At the HSE06+D3 level, CSbO₃ (R3̄m) (on the lattice of CBiO3) shows a mean distance to the nearest neighbour of 1.531 Å and a mean distance from the Sb site to its 6 nearest neighbours of 2.531 Å.
At the HSE06 hybrid DFT level, In2S2Se (Immm) (on the lattice of Sc2S2Se) shows a mean distance to the nearest neighbour of 2.596 Å and a mean distance from the In site to its 6 nearest neighbours of 2.614 Å.
According to HSE06 hybrid DFT, PbBaSO₆ (P312) (on the lattice of RaPbSO6) has a mean distance to the nearest neighbour of 1.855 Å and a mean distance from the Ba site to its 6 nearest neighbours of 2.747 Å.
According to r2SCAN meta-GGA, titanium(IV) nitride (Ti₃N₄) (C2/m) (on the lattice of Hf3N4) has a mean distance to the nearest neighbour of 2.018 Å and a mean distance from the Ti site to its 6 nearest neighbours of 2.183 Å.